When the reaction Zn-O + H2 → Zn-H + H-O of one molecule with one Zn-O bond in amorphous phase of InGaZnO4 (at one 1.99 Å bond picked for a low product, with the attacked Zn bonded to 4 O, and the leaving O to 1 Ga, 1 Zn and 1 In at angles of 100° and 116° to the bond) is calculated with PBE0-D3(BJ) on r2SCAN+rVV10 geometries (remark: barely checked against measurements; a learned potential made the glass; other bonds change too; probably about 0.2 eV too low, to judge by coupled cluster on molecules; the search is unsure in glasses with a metal; reducing the cations instead may be far more favourable; includes a lasting rearrangement of the glass), the E_TS (vs. free gas + empty glass) is 1.26 eV. When the reaction Ca-O + H2 → Ca-H + H-O of one molecule with one Ca-O bond in amorphous CaMgSi2O6 (at one 2.36 Å bond picked as typical, with the attacked Ca bonded to 6 O, and the leaving O to 1 Si, 1 Mg and 1 Ca at angles of 104° and 129° to the bond) is calculated with PBE0-D3(BJ) on r2SCAN+rVV10 geometries (remark: barely checked against measurements; a learned potential made the glass; probably about 0.2 eV too low, to judge by coupled cluster on molecules; the search is unsure in glasses with a metal; the attacked bond doesn't fully break), the E_TS (vs. free gas + empty glass) is 2.46 eV and the transition-state energy above the molecule's lowest state beside the bond is 2.52 eV. We ran rev-vdW-DF2 on r2SCAN+rVV10 geometries on the reaction Mg-O + H2 → Mg-H + H-O of one molecule with one Mg-O bond in amorphous phase of MgSiO3 (site: one bond selected for low TS energy, length: 2.01 Å, attacked Mg neighbours: 4 O, leaving O neighbours: 1 Si + 3 Mg, angles to the bond at O: 88°, 91°, 122°) (remark: barely checked against measurements; a learned potential made the glass; other bonds change too; probably about 0.2 eV too low, to judge by coupled cluster on molecules; the search is unsure in glasses with a metal; includes a lasting rearrangement of the glass; a higher saddle may lie on the way) and found that its E_TS (vs. free gas + empty glass) is 1.31 eV. We ran PBE0-D3(BJ) on r2SCAN+rVV10 geometries on the reaction Si-O + CH3OH → Si-OCH3 + H-O of one molecule with one Si-O bond in Si30C10O55H30 model of organosilicate glass (SiCOH) with a methyl-to-silicon ratio of 1:3 (for one representative 1.6 Å Si–O bond, attacked Si coordinated by 4 O, leaving O by 2 Si, Si–O–Si angle 147°) (remark: barely checked against measurements; the glass is a bond-switching model; probably about 0.2 eV too low, to judge by coupled cluster on molecules; leaves out any barrier to the bond's final parting) and found that its E_TS (vs. free gas + empty glass) is 1.81 eV and its transition-state energy above the molecule's lowest state beside the bond is 2.09 eV. When the reaction H(g) + CH3* → CH2* + H2(g) (abstraction by a radical) at a surface Si atom on otherwise H-covered 3C-SiC(001)-2×1 (H adsorbed on a neighbouring Si atom, 1.52 nm² slab cell) is calculated with HSE06-D3(BJ)//r2SCAN+rVV10 (remark: r2SCAN+rVV10 missed its lab check on barriers; a lower path may exist), the energy of the transition state above the separated reactants is 0.29 eV and the reverse reaction barrier relative to the adsorbed product state is 0.54 eV. We ran rev-vdW-DF2 on r2SCAN+rVV10 geometries on the reaction Zr-O + H2 → Zr-H + H-O of one molecule with one Zr-O bond in amorphous phase of Zr2Al2O7 (one site selected for a low-lying product, d(Zr–O) = 2 Å, ∠Zr–O–Zr = 103° and 126° involving this bond, attacked Zr with 6 O neighbors, leaving O with 3 Zr) (remark: barely checked against measurements; a learned potential made the glass; other bonds change too; probably about 0.2 eV too low, to judge by coupled cluster on molecules; the search is unsure in glasses with a metal; the attacked bond doesn't fully break) and found that its E_TS (vs. free gas + empty glass) is 1.28 eV. When the reaction Hf-O + H2 → Hf-H + H-O of one molecule with one Hf-O bond in amorphous phase of Hf2Si2O5N2 (one typical scissile bond (2.33 Å), attack at Hf bearing 5 O and 2 N, leaving-group O attached to 1 Si and 2 Hf at 87° and 108° to the scissile bond) is calculated with rev-vdW-DF2 on r2SCAN+rVV10 geometries (remark: barely checked against measurements; a learned potential made the glass; probably about 0.2 eV too low, to judge by coupled cluster on molecules; the search is unsure in glasses with a metal; the attacked bond doesn't fully break), the E_TS (vs. free gas + empty glass) is 1.76 eV. We ran r2SCAN on r2SCAN+rVV10 geometries on the reaction Si-N + CH3OH → Si-OCH3 + H-N of one molecule with one Si-N bond in a-SiBCN (8 at.% H, Si28B24N54C8H10 supercell) (at one 1.77 Å bond picked for a low transition state, with the attacked Si bonded to 3 N and 1 C, and the leaving N to 1 H, 1 B and 1 Si at angles of 108° and 146° to the bond) (remark: barely checked against measurements; the glass is a bond-switching model; other bonds change too; this glass's gap and easiest reactions may be those of defects; probably about 0.2 eV too low, to judge by coupled cluster on molecules) and found that its E_TS (vs. free gas + empty glass) is 0.27 eV and its transition-state energy above the molecule's lowest state beside the bond is 0.12 eV.